Calculated properties

| formula | symmetry | method | result |
|---|---|---|---|
| NiMoO3 | R3c | r2SCAN+U | ΔH_f -1.6 eV atom⁻¹ |
| TiBO3 | C2/c | HSE06 hybrid DFT | computed band-gap energy 2.5 eV |
| manganese ruthenium oxide MnRuO₄ | I4₁md, no. 109 | r2SCAN meta-GGA | net magnetic moment μ 0.0 μ_B/atom |
| bismuth copper oxide BiCu₄O₄ | I4/mmm, no. 139 | r2SCAN+rVV10 | mass density 8.15 g/cm³; formation energy with respect to competing phases 79 meV/atom; cohesive energy 4.14 eV atom⁻¹; electronic DOS g(E_F) 0.16 per eV per atom |